wurtzite AlN in P63mc, B-for-Al substitution neighboring an Y-for-Al substitution, charge +1, spin 1/2, about Cs symmetry, nucleus: Al with 4 N at 1.85 to 1.91 Å, 1.91 Å from the atom with the most spin, mean of 2 alike by HSE (remark: the isotropic part lacks core polarization) -> principal ²⁷Al hyperfine value (smallest in size) -22.8 MHz, principal ²⁷Al hyperfine value (middle in size) -26.8 MHz, principal ²⁷Al hyperfine value (largest in size) -27.6 MHz